Computed values

Q: What does DFT (r2SCAN) give for Y on Si's site in β-Si3N4 (space group P63/m) (charge -1) (remark: such values missed their lab check)?
A: The N 1s binding-energy shift from the defect-free crystal in the initial-state approximation (average of 2 atoms 2.1 Å from the defect center, 3rd highest shift of 3 distinct groups at that distance) is -2.00 eV, the N 1s BE shift vs. defect-free bulk in the initial-state approximation (single atom 2.1 Å from the defect centre, 2nd highest in value of 3 environments at this distance) is -1.87 eV, the initial-state N 1s BE shift vs. pristine bulk (one atom at 2.1 Å from the defect center, highest-valued of 3 distinct environments there) is -1.71 eV, the initial-state ΔBE(N 1s) vs. defect-free crystal (single atom at r = 2.8 Å from defect center) is 0.02 eV, the initial-state ΔBE(N 1s) vs. defect-free crystal (single atom at r = 3.2 Å from defect center) is -0.16 eV and the initial-state ΔBE(N 1s) vs. defect-free crystal (single atom at r = 3.4 Å from defect center) is -0.26 eV.

Q: What does DFT (r2SCAN) give for F on O's site next to interstitial H in Si2N2O (space group Cmc21) (charge -2) (remark: such values missed their lab check)?
A: The initial-state ΔBE(N 1s) vs. defect-free crystal (single atom at r = 2.3 Å from defect center) is -2.15 eV, the initial-state ΔBE(N 1s) vs. defect-free crystal (single atom at r = 2.6 Å from defect center) is -1.21 eV, the ΔEB(N 1s) relative to the perfect crystal (initial state, mean of 2 atoms 2.8 Å from the defect centre) is -1.96 eV, the initial-state ΔBE(N 1s) vs. defect-free crystal (single atom at r = 3.3 Å from defect center) is -1.33 eV, the initial-state ΔBE(N 1s) vs. defect-free crystal (single atom at r = 3.4 Å from defect center) is -1.50 eV and the initial-state ΔBE(O 1s) vs. defect-free crystal (single atom at r = 3.6 Å from defect center) is -1.27 eV.

Task: estimate the DFT (r2SCAN) result for As(N) in AlN (q = 0) (remark: such values missed their lab check).
Answer: mean N 1s BE shift vs. defect-free bulk in the initial-state approximation (3 atoms 3.2 Å from the defect centre, lower-valued of 2 groups at this distance) -0.15 eV, initial-state N 1s core-level binding energy shift relative to the pristine crystal, averaged over 7 atoms at 3.2 Å from the defect center (higher value of 2 inequivalent site types at that distance) -0.04 eV and initial-state ΔBE(N 1s) vs. defect-free crystal (single atom at r = 4.9 Å from defect center) 0.31 eV

Q: What does DFT (r2SCAN) give for Cu on B's site in c-BN (charge -2) (remark: such values missed their lab check)?
A: The ΔEB(N 1s) relative to the perfect crystal (initial state, mean of 4 atoms 1.8 Å from the defect centre) is -2.87 eV.